Computed values

compound & symmetry & system & functional & remark & result \\
\hline
a-In-Zn-O (cation ratio In:Zn = 1:2) & - & Zn atom (bonded to 4 O; 3.97 Å from the defect) at an O vacancy holding one H (charge +1; as H on metal; the missing O was bonded to 4 Zn; nearest metals Zn at 1.8 Å, Zn at 1.8 Å, Zn at 2.0 Å, Zn at 2.4 Å and Zn at 3.1 Å) & LAK on r2SCAN geometries & such values missed their lab check; a learned potential made the glass & quadrupole coupling C_Q of ⁶⁷Zn 16.7 MHz \\
a free-standing (101) film of 8 cation layers cut from polar orthorhombic (Pca21) ZrO2 & - & polar axis c, with 2 × (O replaced by 2 F) on each face per 37 Å² cell & r2SCAN+rVV10 & not checked against measurements; the bare film is only metastable; it may have no barrier to the lower form; only metastable & change in ionisation energy from the bare film (from the bulk band edge, mean of both faces) 2.23 eV \\
Hf & P63/mmc & in shear on (0001) along [1-100], other stresses relaxed & DFT (r2SCAN) & - & lowest phonon frequency (over a small supercell's wavevectors without the translations, negative if imaginary, at 14% shear strain) 1.35 THz \\
reaction Rh(EtCp)(chd)* + O* → Rh(chd)* + cyclo[C(CH2CH3)(O)CHCHCHCH]* on Rh(211) precovered with 7.9 O per nm² & - & 1.78 nm² cell, chd: 1,3-cyclohexadiene & harmonic transition-state theory on optB88-vdW//rev-vdW-DF2 & the same calculation in rev-vdW-DF2 missed its lab check on clean surfaces' barriers; the layer rearranges into a higher form than its reference, and a lower one may exist; an adsorbate's ring lies on the surface, and has nearly left its metal; the surface itself rearranges; DFT didn't follow the whole path; may be too fast, as any rise to the separated fragments isn't counted & log10 of the forward rate constant in s⁻¹ (200 °C, per site at unit coverages) -2.5; log10 of the forward rate constant in s⁻¹ (300 °C, per site at unit coverages) 0.2; log10 of the forward rate constant in s⁻¹ (400 °C, per site at unit coverages) 2.2 \\
the transition state of the gas-phase silylation TaH3Cp2 + Si2H6 → TaH2(SiH3)Cp2 + SiH4 & - & singlet path & ωB97X-D3(BJ) & - & magnitude of the imaginary frequency 216 cm-1; Ta-Si distance (additional bond between the two reactants) 2.99 Å; Ta-Si Mayer bond order (additional bond between the two reactants) 0.37; total Hirshfeld charge on the first reactant's atoms 0.20 e \\
a-InGaZnO$_{4}$ cooled at a rate of 270 × 10¹² K/s & - & O atom (bonded to 1 In and 3 Zn; 3.21 Å from the defect) at an O vacancy with one H 4.0 Å away (charge -1; as H on metal; the missing O was bonded to 2 In and 1 Ga; the metals nearest to the vacant site are Zn at 1.7 Å, In at 2.0 Å, In at 2.5 Å, Zn at 3.0 Å and Ga at 3.5 Å) & LAK on r2SCAN geometries & such values missed their lab check; a learned potential made the glass; it may ionize in a larger cell; metals trap two of the electrons, and in HSE06 such forms are almost never as stable as charge +1; the sign means little, as η is near 1 & quadrupole coupling C_Q of ¹⁷O 2.10 MHz \\
aqueous oxidation of the Si-H bond of Si-H at a corner of a ten-atom cage cut from silicon and capped with H, as on a (111) face (a cluster model of silicon) by H2O2 with F⁻ & - & extra explicit H2O: 3, etchant: 1 M and preassociated, oxidation: multistep & r2SCAN-D4/SMD//B3LYP-D4 & this method missed its lab check & Gibbs energy of the reactant complex relative to the separated reactants (25 °C) 24.1 kJ/mol; Gibbs energy of the first transition state relative to the separated reactants (Si-O forms and 2 H transfers, 25 °C) 76.6 kJ/mol; Gibbs energy of the intermediate relative to the separated reactants (adduct, 25 °C) 65.6 kJ/mol; Gibbs energy of the second transition state relative to the separated reactants (H-O forms, Si-H breaks, O-O breaks and H transfer, 25 °C) 82.0 kJ/mol; Gibbs energy of the product complex relative to the separated reactants (25 °C) -385.7 kJ/mol \\
amorphous In-Ga-Zn oxide (In:Ga:Zn = 1:4:1) & - & O atom (bonded to 1 In and 2 Ga at 1.82 to 2.18 Å), defect-free, quenched sample 8 & r2SCAN with semicore states & such values missed their lab check; a learned potential made the glass & quadrupole coupling C_Q of ¹⁷O 5.22 MHz \\
adsorbate-free θ-phase TaN(0001) with Ta as the top layer & - & ordered monolayer of the phosphonic acid C12H27O3P (R-PO(OH)2 → RPO3H* + ½ H2, R = dodecyl) & rev-vdW-DF2 & not checked against measurements; the uncoated surface has a lower, rebuilt form; a small difference, which magnifies errors; at one density or more, a head's P has sunk onto the metal, so it's no plain phosphonate; at one density or more, a packing with broken molecules is lower, so the layer may not last; at one density or more, a proton has passed between the heads, so the equation gives their average form & reaction energy per added molecule (on going from 3.84 to 4.48 per nm², negative if favourable) -3.0 eV \\
ZrO$_{2}$:Nd (Pca2₁, 6.25% cation-site substitution, 1.56% of O sites vacant for charge balance) & - & (001) film, biaxial strain ε = 0%, one quasi-random cation arrangement in a Zr$_{30}$Nd$_{2}$O$_{63}$ cell & DFT (r2SCAN) & not checked against measurements & mean static permittivity (at fixed strain) 26.7; static permittivity normal to the film (at fixed strain) 29.6; mean optical permittivity 4.97; static permittivity along the long axis a (at fixed strain) 22.3; static permittivity along b (at fixed strain) 28.1; static permittivity along the polar axis c (at fixed strain) 29.6 \\
Rh at the Cu/TiN coincidence phase boundary with (111) planes facing each other and N-terminated TiN & - & solute coverage 1 atom per 0.66 nm², 4:3 coincidence cell, 30° rotation, TiN strained -2.4% and -2.4% & DFT (PBEsol) & the same calculation in r2SCAN missed its lab check; an idealized interface, with no sites tried inside the TiN & Rice-Wang change in the work of separation per solute atom (negative if embrittling) (solute on the TiN fracture surface) 0.73 eV \\
vacancy on an O site with 2 La taking the place of 2 neighbouring Hf near the monoclinic HfO$_{2}$(001)/a-SiO$_{2}$ interface & - & interface 1, 0.2 Å deep in the monoclinic HfO$_{2}$ & hybrid DFT (HSE06) & one site in one model; the defect moves or rebonds away from this site; this method missed its lab check & transition level above valence band of monoclinic HfO2 (0/-2) 4.59 eV \\